Computed values

r²SCAN+rVV10 predicts that LiBaTe2 in P4/nmm has a crystal density of 5.28 g/cc, a formation energy with respect to competing phases of 41 meV per atom, a cohesive energy Ec of 3.68 eV per atom and a density of states at the Fermi energy of 0.12 per eV per atom.